Calculated properties

## Nb lattice diffusion in bcc Mo
PBEsol results
remark: the same calculation in r2SCAN missed its lab check
migration energy of the substitutional niobium–molybdenum vacancy complex: 1.29 eV